Computed values

MGGAC gives substitutional Co on the Pd site in a sheet of PdF4 (substituted fraction x = 1/4) a M_tot per cell of 2.981 μB and a largest atomic spin magnetic moment of 2.747 μB.

vdW-DF2 predicts that a neutral Mg vacancy (site 1 of 3) in Mg3Cd2Zn3O8 in P3m1 (48-atom cell) has a M_tot per cell of 2 μB and a largest atomic spin magnetic moment of 0.250 μB.

DFT-PBEsol predicts that substitutional Cl on the S site (site 2 of 3) in La3AgSnS7 in #173 (substituted fraction x = 1/14) has a M_tot per cell of 1 μB and a largest atomic spin magnetic moment of 0.176 μB.

r2SCAN+D4 gives substitutional F on the O site in MgH6Cu3O6Cl2 in #164 (substituted fraction x = 1/18) a M_tot per cell of 8 μB and a largest atomic spin magnetic moment of 0.705 μB.

DFT-PBEsol gives substitutional N on the O site in Sr3CaIrO6 in #167 (substituted fraction x = 1/24) a M_tot per cell of 1 μB and a largest atomic spin magnetic moment of 0.524 μB.

DFT (LDA) predicts that Ga substituting for Hg (site 1 of 2) in Hg3ZrSe2Cl6 in P21/c (8.33% Ga) (remark: doubtful: the moment doesn't fit the electron count, so bands are partly filled on this k-mesh) has a M_tot per cell of 0.748 μB and a largest atomic spin magnetic moment of 0.151 μB.

WC gives substitutional Bi on the Ca site in CsCaHF2 in #123 (substituted fraction x = 1/6) a M_tot per cell of 1 μB and a largest atomic spin magnetic moment of 0.307 μB.

TASK gives a neutral vacant Al site (site 2 of 2) in InAl2N3 in #146 (24-site supercell) a M_tot per cell of 3 μB and a largest atomic spin magnetic moment of 0.605 μB.

HLE16 gives substitutional Sc on the Sn site in Sn2TiO4 in #135 (substituted fraction x = 1/8) a M_tot per cell of 0.999 μB and a largest atomic spin magnetic moment of 0.400 μB.

DFT-r2SCAN predicts that a neutral vacant vanadium site (site 1 of 2) in Na2SVO4F3 in #2 (44-site supercell) has a M_tot per cell of 3 μB and a largest atomic spin magnetic moment of 0.846 μB.

DFT-r2SCAN gives substitutional Zn on the Cu site in CsK4CuO2Se in #123 (substituted fraction x = 1/4) (remark: doubtful: the moment doesn't fit the electron count, so bands are partly filled on this k-mesh) a M_tot per cell of 0.754 μB and a largest atomic spin magnetic moment of 0.034 μB.

DFT (LDA) gives substitutional Cl on the Se site (site 3 of 4) in SiSe2 in #14 (substituted fraction x = 1/32) a M_tot per cell of 1 μB and a largest atomic spin magnetic moment of 0.539 μB.